Sr2Fe4CP3 [Amm2] by DFT-r2SCAN => E_form -0.55 eV atom⁻¹
Tm2S3 [R-3c] by DFT-PBE => E_form -2.08 eV atom⁻¹
Y5Rh4C8Cl2 [Amm2] by DFT-PBE => net magnetization 0.00 μB per atom
orthorhombic Lu₂O₃ [Pbcn] by DFT-PBE => ρ_calc 9.80 g/cc, energy relative to competing phases 69 meV atom⁻¹, crystal binding energy relative to isolated atoms 7.00 eV atom⁻¹; vs lab value: Lu2O3 (cubic, Ia-3): density 9.423 g/cm³ (theoretical density)
orthorhombic Ge₂Li₇ [Cmmm] by DFT-PBE => E_form -0.33 eV atom⁻¹
rhombohedral As₂Ba₃O₈ [R3̄m], gap: HSE06, wavelength: 589, thickness: 500 by DFT-r2SCAN => theoretical E_P at the smallest direct gap 0.00 eV
tetragonal CdCl₄Pb [I4₁/amd] by r²SCAN+rVV10 => theoretical minimum vertical gap between the valence and conduction bands 3.25 eV
InGaS2 [I4/mcm] by r²SCAN+rVV10 => E_form -0.65 eV atom⁻¹
orthorhombic Cs₂PtTe₂ [Immm] by DFT-r2SCAN => volume 38.8 Å³ per atom
orthorhombic GePtSc [Pnma] by DFT-r2SCAN => ρ_calc 9.97 g/cc, energy relative to competing phases -90 meV atom⁻¹, crystal binding energy relative to isolated atoms 5.68 eV atom⁻¹, total density of states (TDOS) at E_F 0.37 per eV per atom
CoH3AsO6 [P21] by r²SCAN+rVV10 (remark: the magnetic order is undecided) => net magnetization 0.00 μB per atom
Y2ScGe2 [Pnma] by DFT-r2SCAN => E_form -0.86 eV atom⁻¹
CsK5As2 [P3m1] by r²SCAN+rVV10 => net magnetization 0.00 μB per atom
hexagonal CPTa₂ [P6₃/mmc] by DFT-r2SCAN => net magnetization 0.00 μB per atom
orthorhombic CuNbS₄Tl₂ [Fddd] by r²SCAN+rVV10 => theoretical VBM–CBM gap 1.75 eV
tetragonal Co₄HNi₅ [I4/mmm] by DFT-r2SCAN => net magnetization 1.06 μB per atom
BiAu3I6 [R3] by DFT-HSE06 => theoretical minimum vertical gap between the valence and conduction bands 2.66 eV
orthorhombic B₂BaO₄ [Pbcn] by DFT-r2SCAN => E_form -2.88 eV atom⁻¹
GdN3Se [Pm-3m] by DFT-r2SCAN => net magnetization 1.36 μB per atom
cubic Co₅Fe₄S₈ [F4̄3m] by DFT-PBE => volume 14.1 Å³ per atom
rhombohedral Be₁₁Fe₆Y₂ [R3̄m], nonmagnetic calculation by DFT-r2SCAN => E_form 0.10 eV atom⁻¹
tetragonal La₂MgNi₂ [P4/mbm] by DFT-r2SCAN => theoretical VBM–CBM gap 0.00 eV
BaPt3ZnSi4 [Cmcm] by DFT-PBEsol => E_form -0.69 eV atom⁻¹
beta-C₂O₄Zn by DFT-HSE06 => net magnetization 0.00 μB per atom